Crystal, System, Functional, Remark, Result
P-4m2 GaAlAs₂ with 3.4×10²⁰ Te atoms/cm³ occupying 1.56% of the As positions, "ordered alloy, neutral dopants in a periodic supercell, undoped r2SCAN lattice parameters, without SOC", TASK on r²SCAN geometries, not checked against measurements, "relative band velocity at EF (doped/undoped, with the dopant-array band-folding correction) 1; unfolded-band spectral weight at kF 98 %; Te character of the band at the Fermi surface 1.7 %; band weight on replaced host atom (undoped, at FS) 0.6 %"
"AlP:C (F-43m, N_C = 7.6×10²⁰ cm⁻³, 3.12% of Al sites)", "periodic neutral impurities, r2SCAN lattice of the undoped host, spin-orbit coupling neglected", HSE06 on r²SCAN geometries, not checked against measurements, "conduction band velocity renormalization v/v_undoped at the nominal Fermi level for one electron per dopant (corrected for Brillouin-zone folding) 0.84; spectral weight of the unfolded conduction band at the hypothetical EF for n = N_dopant 66 %; fraction of conduction-band weight on carbon at the level one electron per dopant would fill to 8.2 %; projected weight of the undoped conduction band on the atom to be replaced, at the level one electron per dopant would reach 1.7 %"